{"formula": "hexagonal Hf6NiTe2", "sg": "No. 189", "xc": "r²SCAN", "unscreened plasma energy of free electrons [eV]": 3.00, "least unscreened plasma energy over polarisations [eV]": 0.96, "lowest plasmon [eV]": 18.51, "plasmonic quality −ε1/ε2 at 633 nm": 0.05, "sunlight absorbed by an opaque piece [%]": 44, "daylight through a 10 nm film [%]": 26}
{"formula": "rhombohedral Sc4PdZn2Ga", "sg": "No. 166", "xc": "r²SCAN", "shear modulus [GPa]": 47.0, "Young's modulus [GPa]": 120, "Poisson ratio": 0.28, "density [g/cm³]": 5.51, "hydrostatic bulk modulus [GPa]": 91.8, "universal anisotropy index": 0.94}